Simulation summary

r2SCAN+rVV10 predicts that bis(ethylcyclopentadienyl)ruthenium adsorbed on a full inhibitor layer of bis(dimethylamino)dimethylsilane (bound by SiMe2(NMe2)2 → SiC6H17N2* + ½ H2; 2.0 per nm²) on clean (110) surface of molybdenum (1.54 nm² supercell) (remark: not checked against measurements) has a molecular ΔE_ads (negative for binding) of -0.79 eV.
r2SCAN ΔSCF predicts that substitutional Si on the Zn site in B4 ZnO (charge +2, atom: Zn with 4 O at 1.94 to 2.14 Å, 3.3 Å from the defect) (remark: such values missed their lab check, which had only other elements) has an E_B(Zn 2p) − E_B(Zn 2p, perfect crystal) of 1.13 eV, an initial-state Zn 2p binding-energy shift with respect to the pristine crystal of 1.10 eV and a final-state term of the Zn 2p CLS (referenced to the defect-free bulk) of 0.03 eV.
HSE06+rVV10 on r2SCAN+rVV10 geometries gives Bi single atom + V_Se(top) + V_Se(bottom), same column, in free-standing 1H-WSe₂ monolayer (remark: the same calculation in r2SCAN+rVV10 missed its lab check) an adsorption energy at the most stable site, relative to the isolated atom (positive = bound) of 2.79 eV, an energy at the penetration transition state, referenced to the free atom of 0.07 eV, an energy at the most stable site relative to an adatom on the pristine sheet of -2.44 eV and a transition-state energy for passing through the sheet, relative to an adatom on the pristine sheet of 0.41 eV.
transition-state theory on r2SCAN+rVV10 predicts that the reaction O-H* + O-AlMe2* → (O)2AlMe* + CH4 (later ligand exchange; following O-H* + AlMe3 → O-AlMe2* + CH4; the grafted Al is bonded to one O and one OH of the surface) on amorphous InGaZnO4 with 6.9 OH per nm² (1.16 nm² cell) (remark: this method missed its lab check on barriers; one patch of a glass that a learned potential made) has a log k (base 10, s⁻¹), 100 °C of 0.6, a log k (base 10, s⁻¹), 200 °C of 2.9, a log k (base 10, s⁻¹), 300 °C of 4.3 and a log k (base 10, s⁻¹), 400 °C of 5.4.